First-principles data

Compound & Space group & Method & Plasma energy [eV] & rms band velocity at the Fermi level [×10⁵ m/s] & λ × ρ$_0$ [×10⁻¹⁶ Ω m²] & Smallest intraband plasma frequency [eV] & ħω_p (max) [eV] & ρλ product along the best axis [×10⁻¹⁶ Ω m²] \\
\hline
Co4CeB & #191 & r2SCAN meta-GGA & 2.95 & 2.30 & 17.0 & 2.35 & 3.88 & 13.6 \\